Computed values

r²SCAN gives Ti₄Ni₃Rh₂ intermetallic (#12) a total magnetic moment per atom of 0.1 μ_B/atom. r²SCAN predicts that TlCuIF₂ (#11) has a total magnetic moment per atom of 0.2 μ_B/atom. r²SCAN predicts that CaC2-type CeC₂ has a total magnetic moment per atom of 0.0 μ_B/atom. r²SCAN gives Ca2TiRuO6 (P21/c) a total magnetic moment per atom of 0.2 μ_B/atom. r²SCAN gives iridium vanadium silicide (Ir₂VSi) (#123) a total magnetic moment per atom of 0.0 μ_B/atom. r²SCAN gives NiRh₄Ir₂Pt₂ intermetallic (#12) a total magnetic moment per atom of 0.0 μ_B/atom. r²SCAN gives zirconium silver carbide (Zr₂AgC) (#166) a total magnetic moment per atom of 0.2 μ_B/atom. r²SCAN+U predicts that radium actinium manganese oxide (Ra₄AcMn₃O₁₂) (#166) has a total magnetic moment per atom of 0.4 μ_B/atom. r²SCAN+rVV10 gives CsHgAl2I8 (P-3) a total magnetic moment per atom of 0.0 μ_B/atom. r²SCAN+U predicts that thallium tungsten molybdenum oxide (TlW₂MoO₈) (#164) has a total magnetic moment per atom of 0.0 μ_B/atom. r²SCAN+rVV10 predicts that C₁₆H₂₆Cu₂N₄O₁₂ (#2) has a total magnetic moment per atom of 0.0 μ_B/atom. r²SCAN+rVV10 gives potassium uranium tin selenide (K₃USn₂Se₆) (#12) a total magnetic moment per atom of 0.0 μ_B/atom. r²SCAN predicts that zirconium ruthenium boride (ZrRu₃B₂) (#191) has a total magnetic moment per atom of 0.0 μ_B/atom. r²SCAN predicts that Cr₅Mn₆Al intermetallic (#65) has a total magnetic moment per atom of 0.6 μ_B/atom. r²SCAN+rVV10 predicts that bismuth gallium telluride (BiGa₂Te₄) (#87) has a total magnetic moment per atom of 0.0 μ_B/atom. r²SCAN gives strontium tantalum oxide (Sr₃TaO₆) (#14) a total magnetic moment per atom of 0.1 μ_B/atom. r²SCAN+rVV10 gives radium copper chloride (Ra₂CuCl₆) (#14) a total magnetic moment per atom of 0.1 μ_B/atom. r²SCAN predicts that scandium tin phosphide (Sc₆Sn₂P) (#189) has a total magnetic moment per atom of 0.5 μ_B/atom. r²SCAN gives NiPS (#29) a total magnetic moment per atom of 0.0 μ_B/atom. r²SCAN gives Fe2Rh3 (I4/mmm) a total magnetic moment per atom of 2.0 μ_B/atom. r²SCAN predicts that radium cerium cobalt sulfide (RaCe₂CoS₅) (#140) has a total magnetic moment per atom of 0.0 μ_B/atom. r²SCAN+U gives lithium iron oxide (Li₂FeO₂) (#12) a total magnetic moment per atom of 0.0 μ_B/atom. r²SCAN+rVV10 predicts that gadolinium scandium chloride (GdScCl₆) (#5) has a total magnetic moment per atom of 0.9 μ_B/atom. r²SCAN+U+rVV10 predicts that Tl2VI4Br2 (C2/m) has a total magnetic moment per atom of 0.1 μ_B/atom.